Within r2SCAN, an O atom (bonded to 1 Ga and 2 Zn; 3.55 Å from the defect) at interstitial H (charge +1; as a hydroxyl; nearest metals Ga at 2.3 Å, Zn at 2.6 Å, Zn at 2.9 Å, Zn at 3.6 Å and Zn at 3.6 Å) in reduced-density amorphous InGaZnO4 (ρ = 5.53 g cm⁻³) (remark: such values missed their lab check; a learned potential made the glass; includes a lasting rearrangement of the glass) is found to have a ¹⁷O C_Q of 5.30 MHz and an asymmetry parameter of the nuclear quadrupole interaction of 0.36.

An O atom (neighbours Ga at 1.83 Å (which has 4 O), Ga at 1.84 Å (4 O), Zn at 2.08 Å (5 O); 2.86 Å from the defect) at an O vacancy holding one H (charge -1; as H on metal; the missing O was bonded to 1 In and 2 Ga; nearest metals Ga at 1.8 Å, Ga at 2.0 Å, Ga at 2.8 Å, In at 3.0 Å and Zn at 3.3 Å) in amorphous In-Ga-Zn oxide (In:Ga:Zn = 1:3:2) was studied in r2SCAN (remark: such values missed their lab check; a learned potential made the glass; metals trap two of the electrons, and in HSE06 such forms are almost never as stable as charge +1; includes a lasting rearrangement of the glass), where its ¹⁷O C_Q equals -5.15 MHz and its asymmetry parameter of the nuclear quadrupole interaction equals 0.56.